DFT results

perovskite BaTiO3 with 4 Na for Ba and 4 Nb for Ti in 8 formula units, one quasi-random cell, stress-free, space group Cc by r2SCAN+rVV10 (remark: not checked against measurements) -> share of O in the valence band edge 0.99, share of Nb in the conduction band edge 0.66, share of Ti in the conduction band edge 0.24, share of O in the conduction band edge 0.09
ordered Hf0.5Zr0.5O2 (Pc, #7), defect pair of gallium substituting for hafnium and tungsten substituting for hafnium, polar orthorhombic phase, Hf and Zr in alternate (001) planes, charge 0, spin 1/2, about C1 symmetry, nucleus: Hf with 7 O at 2.02 to 2.27 Å, 3.77 Å from the atom with the most spin by HSE06 -> net spin on the atom (in its Voronoi cell) 0.003 electrons, net d spin on the atom (in its PAW sphere) 0.002 electrons
bare MgO(100), surface O atom (bonded to 5 Mg, and to Si of the adsorbate; 0.1 Å above the adsorbate-free surface's top heavy atom) beside intact adsorbed SiH3(NMe2), coverage 0.71 per nm² by r2SCAN ΔSCF on r2SCAN+rVV10 geometries (remark: its lab check passed, but had no case like this) -> core-level O 1s binding energy (from the vacuum level of the adsorbate-free surface, calibrated to one measured line) 535.41 eV, core-level O 1s binding-energy shift (relative to the substrate's own line) 1.54 eV, initial-state part of the O 1s shift (relative to the substrate's own line) 1.50 eV, final-state (screening) part of the O 1s shift (relative to the substrate's own line) 0.04 eV
the reaction MoOI* → MoI* + O* on Si-terminated Mo5Si3(110) by harmonic transition-state theory on r2SCAN+rVV10//rev-vdW-DF2 (remark: the same calculation in rev-vdW-DF2 missed its lab check on barriers) -> log10 of the forward rate constant in s⁻¹ (200 °C) 7.6, log10 of the forward rate constant in s⁻¹ (300 °C) 8.5, log10 of the forward rate constant in s⁻¹ (400 °C) 9.1, log10 of the backward rate constant in s⁻¹ (300 °C, per site at unit coverages) 7.3
HfN (Fm-3m, #225), vacancy-mediated migration of cadmium, N-site substitutional–vacancy pair, vacancy also on the N site by PBEsol on r2SCAN geometries (remark: not checked against measurements) -> solute-vacancy binding energy (positive if they attract) 0.26 eV
RuAl (Pm-3m, #221), vacancy-mediated migration of zirconium, Al-site substitutional–vacancy pair, vacancy also on the Al site by r2SCAN (remark: a structure wasn't relaxed in its final electronic state; in the lowest pair an atom of Ru has filled the Al vacancy and left its own site empty) -> Bader charge of Zr (in the lowest state) 1.56 e, magnetic moment of Zr (in the lowest state) 0 μB, relaxation volume (in the lowest state) 6.8 Å³, shortest Zr-Ru distance (in the lowest state) 2.63 Å, shortest Zr-Al distance (in the lowest state) 2.97 Å
amorphous InGaZnO4 with 6.9 OH per nm², band of the bend of OH bonded to Ga (one mode per cell) at the reacting site before the step O-Si(SiCl3)Cl2* + H2O → O-Si(SiCl3)Cl(OH)* + HCl (earlier: Si2Cl6 binds at O-H and loses Cl as HCl; SiCl3 = trichlorosilyl), 1.2 nm² cell by PBEsol (remark: such values missed their lab check in r2SCAN+rVV10; one small patch, and a learned potential made the glass) -> harmonic wavenumber 835 cm-1
amorphous oxide of In and Zn in the atomic ratio 1:3, Zn atom (bonded to 4 O; 2.75 Å from the defect) (the lower in coupling of 2 such) at interstitial H (charge -1; as a hydroxyl; nearest metals Zn at 2.4 Å, Zn at 2.4 Å, Zn at 2.7 Å, Zn at 2.8 Å and Zn at 2.9 Å) by HSE06 on r2SCAN geometries (remark: such values missed their lab check; a learned potential made the glass; it may ionize in a larger cell; metals trap two of the electrons, and in HSE06 such forms are almost never as stable as charge +1; includes a lasting rearrangement of the glass) -> quadrupole coupling C_Q of ⁶⁷Zn 15.9 MHz
product complex of the gas-phase ligand exchange Zn(C2H5)2 + Al(N(CH3)2)3 → Zn(N(CH3)2)(C2H5) + Al(N(CH3)2)2(C2H5), spin singlet by ωB97M-V//ωB97X-D3(BJ) (remark: not checked against measurements) -> enthalpy at 298 K relative to the separated reactants -142.8 kJ/mol
regular N atom near the interface of Si3N4 on Si(001), 0.1 Å into the Si from interface 1, total charge +1, reaction: H in a bond of the channel → H on the interface's N by r2SCAN + harmonic transition-state theory (remark: one path at one site in one model; the products have a lower arrangement; only H's modes are counted; no tunnelling; not checked against measurements) -> kinetic isotope effect on the reverse rate, hydrogen over deuterium (at 125 °C) 5.0, kinetic isotope effect on the reverse rate, hydrogen over deuterium (at 400 °C) 2.6
Ni-terminated δ-Ni2Si(100) slab with Cl in a subsurface interstitial position, lattice setting b < a < c, 1.9 × 10¹⁴ Cl atoms/cm², most stable site at depth 2.15–4.3 Å by rev-vdW-DF2 (remark: a whole plane shifted sideways, so it may depend on the slab's size; metastable, as a structure with a displaced host atom lies over 1 eV lower) -> largest displacement of a host atom 0.97 Å, strain energy of the host lattice 4.99 eV
single Co adatom on Ru(0001) with Ga in a quarter of its top layer by PBEsol (remark: the same calculation in r2SCAN+rVV10 missed its lab check on metal adatoms; the added element's arrangement is assumed) -> adsorption energy from the free atom (negative if bound) -4.632 eV
single Au adatom on freestanding graphene with a four-atom hole (one C and its three neighbours) passivated by one H per rim atom (6 rim atoms) by rev-vdW-DF2 on r2SCAN+rVV10 geometries (remark: not checked against measurements; the highest hop lies on one face, not in the crossing) -> barrier to pass through the sheet from its deepest site 1.28 eV
α-cristobalite SiO2(101) with 4.9 single silanols per nm², band of the symmetric C-H stretch of CH2 bonded to two C (mixed with the C-H stretch of CH2 bonded to two C; the lower in wavenumber of 2 such; one mode per cell) at the reacting site after the step O-H* + Ir(EtCp)(cod) → O-Ir(cod)* + EtCpH (cod = 1,5-cyclooctadiene), 1.6 nm² cell by rev-vdW-DF2 (remark: not checked against measurements; the product may have lower forms) -> infrared intensity (per cell, field normal to the surface) 22 km/mol
a-In–Ga–Zn–O with cation ratio In:Ga:Zn = 2:3:1, O atom (bonded to 2 Ga and 1 Zn at 1.83 to 1.92 Å), undefected host, quenched structure no. 4 by r2SCAN with semicore states (remark: such values missed their lab check; a learned potential made the glass) -> quadrupole coupling C_Q of ¹⁷O 4.74 MHz
a-In–Ga–Zn–O with cation ratio In:Ga:Zn = 2:1:1, H atom (neighbours In at 1.80 Å (which has 4 O), In at 1.93 Å (5 O); nearest O at 2.66 and 2.67 Å) at an O vacancy holding two H (charge 0; as two H on metals; the missing O was bonded to 3 In; nearest metals In at 1.9 Å, In at 2.1 Å, In at 2.3 Å, In at 3.1 Å and Ga at 3.4 Å) by r2SCAN (remark: such values missed their lab check, which had only other elements; a learned potential made the glass) -> quadrupole coupling C_Q of ²H 0.067 MHz, field-gradient asymmetry η 0.21
dissociation of adsorbed CH3N into CH2N* and H* on Al-terminated Ni2Al3(10-11) by r2SCAN+rVV10//rev-vdW-DF2 (remark: not checked against measurements) -> reaction energy (each species adsorbed separately) -0.03 eV
reaction Ti(cyclo[CCHCHCHCH])(CH3)2(Cp)* → Ti(CH3)2(Cp)* + cyclo[CCHCHCHCH]* on Si/Ti-terminated Ti5Si3(0001) by RPBE//rev-vdW-DF2 (remark: the program warned about an electronic state; an adsorbate's ring lies on the surface, and has nearly left its metal) -> activation barrier from the adsorbed reactant 1.15 eV
α-Al2O3 (R-3c, #167), iridium substituting for aluminum, charge +2, spin 1, about C1 symmetry, nucleus: Al with 6 O at 1.79 to 2.12 Å, 2.89 Å from the atom with the most spin by PBEsol on HSE06 geometries (remark: the isotropic part lacks core polarization) -> isotropic ²⁷Al hyperfine coupling a 6.66 MHz, axial ²⁷Al hyperfine coupling b (A∥ = a + 2b) 1.09 MHz
W(CO)6 on clean In0.5Ga0.5As(110), adsorbed as the whole molecule, 0.69 per square nanometre by r2SCAN+rVV10 (remark: the alloy is an ordered stand-in) -> deformation energy of the surface 0.00 eV, deformation energy of the adsorbate 0.02 eV, interaction energy of the deformed adsorbate and surface -0.61 eV, nonlocal dispersion term of the adsorption energy -0.37 eV
Al(CH3)2Cl adsorbed on Al/Cu-terminated θ-CuAl2(101) by r2SCAN+rVV10//rev-vdW-DF2 (remark: the same calculation in rev-vdW-DF2 missed its lab check) -> adsorption energy (negative if bound) -1.48 eV, formation energy (against Al(s), CH4(g), HCl(g) and H2(g)) -1.26 eV
CH3NH* dissociation to CH2NH* and H* on Mo/Si-terminated t-MoSi2(110) by rev-vdW-DF2 (remark: not checked against measurements) -> reaction energy (each species adsorbed separately) -0.04 eV
bare Mo(110), band of the bend of CH bonded to two C and two Mo (mixed with the C-C stretch of CH bonded to two C and two Mo; the 3rd highest in wavenumber of 7 such; 2 modes per cell) at the reacting site before the step C5H5* → C5H4* + H* (earlier: Cp is adsorbed alone), 1.1 nm² cell by r2SCAN+rVV10 -> share of the named motion in the band 71 %
the gas-phase dissociative ionization e⁻ + CoCl2(thf) → CoCl(thf) + Cl⁺ + 2 e⁻, thf: tetrahydrofuran by B2GP-PLYP-D3(BJ)//ωB97X-D3(BJ) (remark: not checked against measurements; spin-contaminated) -> thermochemical threshold energy at 0 K 16.57 eV